r²SCAN+rVV10 with independent particles and G0W0's gap, at 589 nm run on monoclinic Na2MgSnTe4 (C2) finished: birefringence at 589 nm, if that lies below the direct gap = 0.302, refractive index at 589 nm, if that lies below the direct gap = 2.84
DFT (r2SCAN) run on antiperovskite Li3OCl finished: net magnetic moment = 0.0 μB/atom
Boltzmann equation in r²SCAN+U, with O's mass set to 4 run on monoclinic CoP2O6 (C2/c), temperature: 300, mass of: O, mass: 4.0 (remark: without scattering by spins) finished: mean lattice thermal conductivity at 300 K by the Boltzmann equation in r2SCAN+U, with one element's mass changed = 1.87 W/(m K), lattice thermal conductivity in its best direction at 300 K by the Boltzmann equation in r2SCAN+U, with one element's mass changed = 2.07 W/(m K), lattice thermal conductivity in its worst direction at 300 K by the Boltzmann equation in r2SCAN+U, with one element's mass changed = 1.52 W/(m K), ratio of the best direction's lattice thermal conductivity to the worst's at 300 K by the Boltzmann equation in r2SCAN+U, with one element's mass changed = 1.36, mean lattice thermal conductivity with one isotope of each element at 300 K by the Boltzmann equation in r2SCAN+U, with one element's mass changed = 1.87 W/(m K), lattice thermal conductivity along a at 300 K by the Boltzmann equation in r2SCAN+U, with one element's mass changed = 1.52 W/(m K)
DD-r²SCANH with spin-orbit coupling run on monoclinic Y4Te3Se2S2 (C2/m) finished: calculated band gap = 2.2 eV
DFT (r2SCAN) run on orthorhombic Rb2TaF7 (Pmmn) finished: volume = 18 Å³/atom
r²SCAN+U run on rhombohedral Mg3Ga2Se6 (R3) finished: net magnetic moment = 0.0 μB/atom
DFT (r2SCAN) run on hexagonal Li2O2 finished: formation energy = -1.5 eV/atom; vs measured: formation enthalpy = -640 kJ/mol
strained cells' levels (r²SCAN, without spin-orbit coupling) run on BiInSe3 (P21/m) finished: electrons' deformation potential = 2.2 eV